C13H14O2S2 (P-1, #2)
functional: r²SCAN+rVV10
energy offset between the first and second valence bands: 0.01 eV